First-principles data

At the r²SCAN level, monoclinic NaSbS2 [C2/c] (remark: without LO-TO splitting) shows a top zone-centre optical mode of 317 cm-1. According to r2SCAN+rVV10, PbBi2HgTe4 [P3m1] has a magnetic moment per atom of 0.00 μ_B/atom. According to r²SCAN, TiTa2Ge2 [P4/mbm] has a crystallographic density Dx of 11.36 g/cc, an energy above the convex hull of competing phases of 66 meV atom⁻¹, an E_coh of 6.11 eV/atom and a DOS at EF of 0.26 per eV per atom. According to r2SCAN+rVV10, Bi2CdTe4 [R-3m] has a minimum optical vibrational frequency of 28 cm-1 and a top of the phonon spectrum at Γ with the LO–TO correction applied of 146 cm-1.